| Compound | Symmetry | System | Theory | Remark | Principal component of the ⁵⁷Fe hyperfine tensor (smallest in absolute value) [MHz] | Principal component of the ⁵⁷Fe hyperfine tensor (second largest in magnitude) [MHz] | Principal ⁵⁷Fe hyperfine coupling constant of largest magnitude [MHz] | Core spin-polarisation part of the isotropic HFCC a_iso of ⁵⁷Fe [MHz] |
|---|---|---|---|---|---|---|---|---|
| rutile SnO2 | P42/mnm, #136 | substitutional iron on the tin site (Fe_{Sn}), charge +1, spin 3/2, about D2h symmetry, nucleus: Fe with 6 O at 1.90 to 1.93 Å, part of the defect and with the most spin | HSE06 hybrid DFT | transition-metal guests' couplings missed their lab check; the ground state is unsure; the orbital term is left out, and may be large | -13.9 | -15.5 | -15.5 | -36.4 |
| Si | - | gallium-iron pair (Ga_{Si}–Fe_{i}), charge 0, spin 3/2, about C3v symmetry, nucleus: Fe with 9 Si at 2.44 to 2.80 Å and 1 Ga at 2.49 Å, part of the defect and with the most spin | HSE06 hybrid DFT | transition-metal guests' couplings missed their lab check; the orbital term is left out, and may be large | -8.37 | -17.8 | -17.8 | -30.2 |